Computed values

Compound	System	Theory	Remark	Result
α-cristobalite SiO2(101) surface with 4.9 single silanol groups per nm²	C atom (in C2H6NSb; bonded to 3 H and N; one of 2 alike) of the adsorbed product of the step O-Sb(NMe2)2* + H → O-Sb(NMe2)* + HNMe2 (earlier: Sb(NMe2)3 binds at O-H and loses NMe2 as HNMe2), coverage 0.61 per nm²	r²SCAN on r²SCAN+rVV10 geometries	the product may have lower forms	Bader charge of C (ground state) 0.38 e; range of the initial-state C 1s shifts over the like atoms (highest less lowest) 0.05 eV
fluorine-passivated Si(100)-2×1 surface with a single F on every dimer atom	C atom (bonded to 3 H and N; C-N 1.47 Å; one of 2 alike) of intact adsorbed Sn(NMe2)4, coverage 0.85 per nm²	r²SCAN on r²SCAN+rVV10 geometries	at best metastable, as a reacted form is lower	Bader charge of C (ground state) 0.32 e; Bader charge of C (with the core hole, counting its charge) -0.81 e; adsorbate's gain of Bader electrons with the core hole (which overstates the charge transfer) 0.16; range of the initial-state C 1s shifts over the like atoms (highest less lowest) 0.14 eV